{"compound": "nonpolar o-phase (Pbcn) ZrO2 (010) film with 5 layers of metal ions and vacuum on both sides", "system": "Miller indices referred to a 5.0 × 5.6 × 5.2 Å cell, clean surface", "method": "r2SCAN+rVV10", "remark": "not checked against measurements; the Pbcn crystal isn't quite a minimum; it may have no barrier to the lower form; only metastable", "surface energy per unit area (mean of both faces) [J/m²]": 2.83, "energy with respect to the bulk monoclinic (P21/c) phase [meV per cation]": 1061.8, "ΔE above the lowest-energy configuration found for the same film [meV per cation]": 466, "size of the vacuum-level shift from one face to the other [eV]": 0.03}
{"compound": "unsupported 7-cation-layer (110) slab cleaved from ferroelectric o-Hf0.5Zr0.5O2 (Pca21)", "system": "adsorbate-free, polar along c, Hf and Zr ordered in alternate layers", "method": "one-shot HSE06 on r2SCAN+rVV10 orbitals and geometries", "remark": "not checked against measurements", "surface energy per unit area (mean of both faces) [J/m²]": 1.68, "energy with respect to the bulk monoclinic (P21/c) phase [meV per cation]": 619.5, "E_rel of the parent crystal (reference: bulk monoclinic P21/c) [meV per cation]": 66.7}
{"compound": "isolated slab with 6 metal-atom layers built from bulk P21/c HfO2 in the (100) orientation", "system": "F substituted for O at 2 F per O, 2 O replaced per 27 Å² on each face", "method": "r2SCAN+rVV10", "remark": "not checked against measurements", "surface energy per unit area (mean of both faces, relative to the crystal and free HF and H2O at 0 K) [J/m²]": -0.82, "total energy referenced to the monoclinic (P21/c) bulk crystal and isolated HF and H2O at T = 0 K [meV per cation]": -231.5, "ΔE per O → 2 F exchange vs. the bare slab (HF in, H2O out, negative if favorable) [eV]": -2.564, "size of the vacuum-level shift from one face to the other [eV]": 0.00, "ionization potential change ΔI compared with the bare slab (bulk valence band top to vacuum level, both faces averaged) [eV]": -0.39}